rhombohedral Ti2FeCoO6 (R3) / DFT (PBE) / largest spin moment on one atom 3.682 μB
orthorhombic CdIn (Cmmm), (010) facet, 11.8 Å film / revPBE (remark: doubtful: it includes the strain energy of another functional's geometry) / surface energy 0.29 J/m2
rock-salt yttrium antimonide / WC / density of states within about 0.4 eV of the Fermi level 0.158 states/eV per atom
triclinic GeSi2 (P-1) / DFT (PBE) / calculated band gap 0.54 eV
alpha-stannous oxide, isolated sheet, 1 layer / DFT-LDA / cleavage energy 0.52 J/m2
MgZnO2 (P3m1), (11-20) surface, 8.2 Å film / HSE06@PBE / electron affinity 3.25 eV
orthorhombic La3Pb7 (Cmmm), (100) facet, 7.1 Å film / DFT (PBE) (remark: doubtful) / density of states within about 0.2 eV of the Fermi level 0.692 states/eV per atom
HfZrWN3 (C2) / SevenNet-0 (machine-learned potential) / volume 11.4 Å³/atom